1. Cu5Ag (#47): optB88-vdW (remark: doubtful: it includes the strain energy of another functional's geometry) formation energy per atom 0.1 eV/atom
2. Hf2TiO6 (#162): PBEsol average high-frequency dielectric constant 6.308, static refractive index n(0) averaged over directions 2.512, ne − no -0.092, lowest Γ-point phonon frequency excluding acoustic modes (imaginary reported as negative) 12.60 cm^-1
3. Al6Hf2Y (#191): LDA formation energy per atom -0.4 eV/atom
4. RbSbO2 (#15), in the unit cell of CsSbO2: revPBE0 calculated band gap 4.1 eV